DFT results

* clean monoclinic HfO2(001) surface, C atom (in C3H9Si; bonded to 3 H and Si; one of 3 alike) of reacted SiMe3Cl (split into C3H9Si (on O) and Cl (on Hf)), adsorbed at an areal density of 0.95/nm²: r2SCAN on r2SCAN+rVV10 geometries (remark: the surface is metastable, as it has a lower form; other products may be lower) Bader charge of C (ground state) -0.71 e, Bader charge of C (with the core hole, counting its charge) -1.42 e, adsorbate's gain of Bader electrons with the core hole (which overstates the charge transfer) 0.11, range of the initial-state C 1s shifts over the like atoms (highest less lowest) 0.19 eV